## Ag2HfV2 (Cmcm)
GGA-PBEsol results
remark: doubtful: the cell and its end members may not have kept one structure
formation energy referenced to the I4/mmm phases of V3Ag2 and Hf3Ag2: 21.47 meV per atom